Simulation summary

[the study of a defect (r²SCAN, against HSE06's band edges)] monoclinic LaAu3O6 (C2/c), O-site N (N_O): E_form (mid-gap Fermi level, growth conditions favoring the defect) = 3.95 eV
[the study of a defect (r²SCAN, against HSE06's band edges)] tetragonal CaPbMg14Te16 (P-4m2), interstitial H (H_i): E_form (mid-gap Fermi level, growth conditions favoring the defect) = 1.10 eV
[the study of a defect (r²SCAN+rVV10, against HSE06's band edges)] tetragonal HgBeTe2 (I-42d), interstitial H (H_i): E_form (mid-gap Fermi level, growth conditions favoring the defect) = 1.44 eV
[the study of a defect (r²SCAN, against HSE06's band edges)] monoclinic Cu5AuGa2Al4O12 (P2/m), O-site N (N_O): E_form (mid-gap Fermi level, growth conditions favoring the defect) = 2.99 eV
[the study of a defect (r²SCAN+rVV10, against HSE06's band edges)] trigonal Ga4Al5Sb9 (P3m1), interstitial H (H_i): E_form (mid-gap Fermi level, growth conditions favoring the defect) = 1.67 eV
[the study of a defect (r²SCAN+rVV10, against HSE06's band edges)] tetragonal ordered Hg0.5Zn0.5BeTe2 (I-4), interstitial H (H_i): E_form (mid-gap Fermi level, growth conditions favoring the defect) = 2.00 eV
[the study of a defect (r²SCAN+rVV10, against HSE06's band edges)] tetragonal CuHgBeAlTe4 (I-4), interstitial H (H_i): E_form (mid-gap Fermi level, growth conditions favoring the defect) = 1.25 eV
[the study of a defect (r²SCAN+rVV10, against HSE06's band edges)] LiAl7As6Se2 (Pmc21), Ge on As's site: E_form (mid-gap Fermi level, growth conditions favoring the defect) = 0.30 eV